First-principles data

| Compound | System | Functional | Remark | Result |
|---|---|---|---|---|
| non-crystalline In-Zn oxide of metal composition In:Zn = 1:5 | O atom (bonded to 2 In and 2 Zn; 2.92 Å from the defect) at an O vacancy holding two H (charge +2; as one H on metal and a hydroxyl; the missing O was bonded to 4 Zn; nearest metals Zn at 1.7 Å, Zn at 2.0 Å, Zn at 2.2 Å, Zn at 2.6 Å and In at 3.1 Å) | LAK on r2SCAN geometries | such values missed their lab check; a learned potential made the glass; includes a lasting rearrangement of the glass | ¹⁷O C_Q 2.10 MHz |
| alpha-quartz SiO2 | Hf_Si–S_O pair, charge +3, spin 1/2, about C1 symmetry, nucleus: O with 1 S at 1.58 Å and 1 Si at 1.74 Å, 1.58 Å from the atom with the most spin | PBEsol on HSE06 geometries | - | ¹⁷O Fermi contact term -9.64 MHz; ¹⁷O anisotropic hfi parameter (A∥ − a)/2 -31.1 MHz; e²qQ/h for ¹⁷O -9.03 MHz; net unpaired spin inside the atomic Voronoi polyhedron 0.180 electrons |